{"formula": "Ru(0001)-(2×2)-O (hcp hollow, 1/4 ML)", "case": "gain peak (mostly the scissor of CH2 bonded to C and Ru) in the infrared difference spectrum (after less before, reacting groups only, field normal to the surface, 20 cm-1 line width) of the step Pt(MeCp)Me3 → C9H15Pt* + H* (Pt(MeCp)Me3 dissociates at a C-H bond of the ring's methyl), cell covering 1.0 square nanometres", "xc": "r2SCAN+rVV10", "remark": "such values missed their lab check in r2SCAN+rVV10; the product may have lower forms", "harmonic vibrational frequency [1/cm]": 1400}
{"formula": "4H-SiC", "sg": "P63mc", "case": "Si on C's site next to interstitial N, 4H polytype, charge +1, C1 symmetry, local vibrational mode: the 3rd highest of 5, in a phonon gap", "xc": "DFT-r2SCAN", "remark": "its lab check passed, but had no case like this", "harmonic frequency [1/cm]": 696, "harmonic frequency with the defect's ²⁸Si replaced by ³⁰Si [1/cm]": 691, "harmonic frequency with ¹³C replacing one ¹²C atom 2.10 Å from the defect's Si [1/cm]": 682}